Calculations on a Zn atom (bonded to 4 O; 4.00 Å from the defect) at interstitial H (charge -1; as H on metal; nearest metals Ga at 1.6 Å, Zn at 2.3 Å, Zn at 2.5 Å, In at 3.1 Å and Ga at 3.1 Å) in amorphous InGaZnO4 cooled from the melt at 270 K/ps with DFT (r2SCAN) (remark: such values missed their lab check; a learned potential made the glass; usually not the lowest form at this charge) yield a zinc-67 quadrupolar coupling C_Q of -19.2 MHz and a ηQ of 0.64.
With DFT (r2SCAN), we obtain for a Zn atom (bonded to 4 O at 1.91 to 2.08 Å) (the lower in coupling of 2 such) in amorphous In-Zn-O with In:Zn = 1:2 (defect-free, quenched sample 2) (remark: such values missed their lab check; a learned potential made the glass) a zinc-67 quadrupolar coupling C_Q of -23.3 MHz and a ηQ of 0.65.
Calculations on a Zn atom (bonded to 4 O; 3.28 Å from the defect) at interstitial H (charge -1; as H on metal; nearest metals Ga at 1.6 Å, Ga at 2.4 Å, Zn at 2.4 Å, Zn at 2.9 Å and In at 3.2 Å) in amorphous indium gallium zinc oxide with an atomic ratio of In:Ga:Zn = 5:1:6 with DFT (r2SCAN) (remark: such values missed their lab check; a learned potential made the glass; usually not the lowest form at this charge) yield a zinc-67 quadrupolar coupling C_Q of 21.4 MHz and a ηQ of 0.42.
With HSE06 on r2SCAN geometries, we obtain for a Zn atom (bonded to 4 O at 1.89 to 2.20 Å) in amorphous Ga-Zn-O with Ga:Zn = 1:5 (defect-free, quenched sample 2) (remark: such values missed their lab check; a learned potential made the glass) a zinc-67 quadrupolar coupling C_Q of 21.3 MHz.